| crystal | space group | theory | remark | average nearest-neighbor distance at the 5-coordinate Zn site [Å] |
|---|---|---|---|---|
| monoclinic NbTaZn₄N₆ | #5 | r²SCAN | - | 2.229 |
| La2CuZnAl6 | P4mm | r²SCAN | doubtful: two programs disagree under PBEsol | 2.548 |